Calculated properties

4H-SiC, platinum interstitial (Pt_i), in its lowest form at each charge
functional: DFT-HSE06
remark: not checked against measurements
change in defect formation energy at -1.5% volumetric strain under hydrostatic deformation, charge state 0: 479 meV
change in defect formation energy at +1.5% volumetric strain under hydrostatic deformation, charge state 0: -463 meV
change in defect formation energy at -2% biaxial strain in the (001) plane for charge state 0: 1443 meV
ΔE_form (-1% strain, uniaxial stress ∥ [100], q = 0, most stable orientation): 192 meV
ΔE_form (+1% strain, uniaxial stress ∥ [100], q = 0, most stable orientation): -354 meV